Simulation summary

MACE-MPA-0 (machine-learned potential) run on Zr2Au2In (P4_2/mnm) finished: elastic tensor component C44 = 43.36 GPa, VRH Poisson's ratio = 0.349, isotropic aggregate V_P = 3.958 km/s, transverse acoustic velocity v_T in polycrystalline form = 1.906 km/s, elastic-constant Debye temperature T_D = 231.7 K
r2SCAN+SOC run on SrPdRuGe2 (I-4m2), (100) surface, 6.3 Å slab (remark: doubtful: it includes the strain energy of another functional's geometry) finished: specific surface energy = 1.36 J m-2
r2SCAN+D3(BJ) run on Zr10Ga6N (P-31m) finished: electronic DOS in a window of about ±0.4 eV centered on the Fermi energy = 0.750 states/eV per atom
r²SCAN run on ScZrCoGe2 (C2/m) finished: unit cell dimension a = 10.02 Å, unit-cell parameter b = 3.966 Å, unit-cell parameter c = 9.562 Å, conventional-cell β = 118.4 °
HSE12 run on CuBC4N4 (P-43m), Ga substitutional on C, 1/16 substitution finished: computed energy of the lowest unoccupied state relative to the highest occupied state = 2.880 eV, net μ_spin per cell = 1 Bohr magnetons, maximum atom-resolved spin moment = 0.428 Bohr magnetons
PET-OMAD-S+D3(BJ) (machine-learned potential) run on NaAu3HfTe4 (P-43m), neutral Au-site vacancy, supercell size: 36 atoms, reference: pure elements finished: formation energy E_f = 0.24 eV
MACE-MPA-0 (machine-learned potential) run on Ba3RuCu2O9 (P-3m1), neutral Ba-site vacancy (site 1 of 2), supercell size: 30 atoms, reference: pure elements finished: formation energy E_f = 7.81 eV
PET-OMAD-S (machine-learned potential) run on ordered Cd0.5Hg0.5S (Cmmm) finished: HgS–CdS mixing energy (P42/mnm endmembers as reference) = 5.072 meV per atom
vdW-DF2 run on KAgSe (P4/nmm) finished: elastic tensor component C44 = 10.61 GPa, VRH Poisson's ratio = 0.313, isotropic aggregate V_P = 3.058 km/s, transverse acoustic velocity v_T in polycrystalline form = 1.595 km/s, elastic-constant Debye temperature T_D = 173.2 K
r²SCAN run on ordered Sr4.5Ca0.5Si3 (C2/m), Ba substitutional on Sr (4-fold site), 1/18 substitution finished: electronic DOS in a window of about ±0.4 eV centered on the Fermi energy = 0.424 states/eV per atom
HSE12 run on Fr2PoCl4Br2 (I4/mmm), (101) surface, 12.4 Å slab finished: computed direct band gap = 4.324 eV
HSE run on GeS2 (Fdd2), Mg substitutional on Ge (site 1 of 2), 1/12 substitution (remark: doubtful: it includes the strain energy of another functional's geometry) finished: energy of substitution = 1.29 eV
HISS run on Nb3Mo5CN7 (Pm), neutral C antisite on the N site (site 3 of 7), periodic cell with 32 atoms finished: electronic DOS in a window of about ±0.4 eV centered on the Fermi energy = 0.210 states/eV per atom
PBEsol+DMFT run on cubic perovskite BaNbO3 (Pm-3m), Ti substituting for Nb, 12.5% Ti finished: largest lasting magnetic moment of any d shell in the paramagnetic regime = 0.197 Bohr magnetons, largest instantaneous d-shell magnetic moment = 1.490 Bohr magnetons
DFT-LDA run on TiRuIrSn (Imm2) finished: electronic DOS in a window of about ±0.4 eV centered on the Fermi energy = 0.395 states/eV per atom
HSE12s run on La3FeC3 (Cmcm), (001) surface, 8.2 Å slab finished: electronic DOS in a window of about ±0.2 eV centered on the Fermi energy = 0.315 states/eV per atom, spin polarisation of the electronic states near the Fermi level = 13.10 %, maximum atom-resolved spin moment = 2.361 Bohr magnetons